DFT results

| Crystal | System | Method | Remark | Result |
|---|---|---|---|---|
| Al$_{2}$O$_{3}$(1$\bar{1}$02) (α phase, clean surface) | ordered monolayer of the sulfonic acid C4H10O3S (R-SO3H → RSO3* + H*, R = butyl, H* on a surface anion), coverage 4.11 molecules nm⁻², 1 per surface cell | rev-vdW-DF2 | - | number of gauche bonds in the tails 0 per cell; mean number of bonds to the surface 2 per molecule; mean bond length from the molecule's O to the surface's Al 1.90 Å |
| bare CoSi2(111), ending in a Si-Co-Si trilayer | ordered monolayer of the carboxylic acid C5H10O2 (R-COOH → RCOO* + ½ H2, R = butyl), 4.1 molecules per nm², 2 per cell | rev-vdW-DF2 | - | number of gauche bonds in the tails 0 per cell; mean number of bonds to the surface 2 per molecule; mean bond length from the molecule's O to the surface's Si 1.83 Å; bond length from the molecule's O to the surface's Co 2.03 Å |
| clean Ag(111) | ordered monolayer of the amine C8H19N (R-NH2 → RNH2*, R = octyl), coverage 3.97 molecules nm⁻², 2 per surface cell | rev-vdW-DF2 | not every molecule is bonded to the surface | number of gauche bonds in the tails 0 per cell; mean number of bonds to the surface 0.5 per molecule; bond length from the molecule's N to the surface's Ag 2.39 Å |
| uncoated RuO$_{2}$(110) substrate | ordered monolayer of the carboxylic acid C9H18O2 (R-COOH → RCOO* + H*, R = octyl, H* on a surface anion), coverage 2.55 molecules nm⁻², 1 per surface cell | rev-vdW-DF2 | r2SCAN+rVV10's magnetism here may be an artefact; without spin, though the layer may be magnetic | number of gauche bonds in the tails 0 per cell; mean number of bonds to the surface 2 per molecule; mean bond length from the molecule's O to the surface's Ru 2.09 Å |